DFT results

Within r2SCAN+rVV10, Si0.64Al0.31Y0.05OxNy glass (N/(N+O) = 0.58) (remark: a learned potential made the glass) is found to have a dens. of 3.150 g/cm³, an E-modulus of 178 GPa, a mean cation coordination number of 4.24, a mean nearest-neighbour bond distance of 1.814 Å and a ΔEf of -1.93 eV atom⁻¹. amorphous Mg38Al31Si31 oxide was studied in r2SCAN+rVV10 (remark: a learned potential made the glass), where its dens. equals 2.841 g/cm³, its E-modulus equals 108 GPa, its mean cation coordination number equals 4.40, its mean nearest-neighbour bond distance equals 1.842 Å and its ΔEf equals -3.06 eV atom⁻¹. Within r2SCAN, non-crystalline Ta17Ti70Zr13 (remark: a learned potential made the glass) is found to have a dens. of 6.903 g/cm³, a mean coordination number (MCN) of 12.1, a mean nearest-neighbour bond distance of 2.947 Å and a ΔEf of 0.146 eV atom⁻¹. Zr0.87Sc0.13OxNy glass (N/(N+O) = 0.49) was studied in r2SCAN+rVV10 (remark: a learned potential made the glass), where its dens. equals 5.293 g/cm³, its E-modulus equals 137 GPa, its mean cation coordination number equals 5.67, its mean nearest-neighbour bond distance equals 2.151 Å and its ΔEf equals -2.64 eV atom⁻¹. non-crystalline B16Co78Hf6 was studied in r2SCAN (remark: a learned potential made the glass), where its dens. equals 9.207 g/cm³, its mean coordination number (MCN) equals 12.2, its mean nearest-neighbour bond distance equals 2.458 Å and its ΔEf equals -0.0185 eV atom⁻¹. TiO2-HfO2-Ta2O5 glass (31.6 mol% HfO2 and 13 mol% Ta2O5, balance TiO2) was studied in r2SCAN+rVV10 (remark: a learned potential made the glass), where its dens. equals 6.498 g/cm³, its E-modulus equals 123 GPa, its mean cation coordination number equals 5.86, its mean nearest-neighbour bond distance equals 2.001 Å and its ΔEf equals -3.34 eV atom⁻¹. Within r2SCAN, non-crystalline B13Fe55Si12Y20 (remark: a learned potential made the glass) is found to have a dens. of 5.930 g/cm³, a mean coordination number (MCN) of 11.3, a mean nearest-neighbour bond distance of 2.700 Å and a ΔEf of -0.0891 eV atom⁻¹. Within r2SCAN+rVV10, Se81Si19 glass (remark: a learned potential made the glass) is found to have a dens. of 3.740 g/cm³, an E-modulus of 11.5 GPa, a mean coordination number (MCN) of 2.38, a mean nearest-neighbour bond distance of 2.318 Å and a ΔEf of -0.192 eV atom⁻¹.